crystal & space group & method & result \\
\hline
Rb3AgPd2F9 & P-3m1 & r2SCAN & net magnetic moment 0.00 μB per atom \\
TaPd8Al2 & Immm & r2SCAN & colour CIELAB (L*) 80; colour CIELAB (a*) 0.00; colour CIELAB (b*) -2; colour CIELAB (C*) 2 \\